Y$_{6}$Mg$_{2}$N in Fm$\bar{3}$m, no. 225, -2.4% isotropic strain within the (001) plane by DFT (PBEsol) => electronic DOS in a window of about ±0.2 eV centered on the Fermi energy 1.216 states/eV per atom, strain energy per atom 9.623 meV atom⁻¹, average in-plane stress (σ$_{xx}$ + σ$_{yy}$)/2 (tensile > 0) -2.485 GPa
KCoBa$_{2}$N in P4/mmm, no. 123 by HSE06 hybrid DFT => lowest optical-branch frequency at the BZ center (negative for an imaginary mode) -49.19 cm^-1
Ni3Tl2SeS in R3m, on the lattice of Pd3Tl2SeS by DFT (PBEsol) => second-order elastic constant C$_{33}$ 37.45 GPa, second-order elastic constant C$_{44}$ 16.03 GPa, Hill-averaged Poisson ratio 0.341, isotropic aggregate V$_{P}$ 2.017 km s⁻¹, transverse wave speed c$_{T}$ in a polycrystalline solid 0.990 km s⁻¹, Θ$_{D}$ (elastic) 122.4 K
TiSiGe in Amm2, -0.75% biaxial strain in the (010) plane by r2SCAN meta-GGA => volume 15 Å³/atom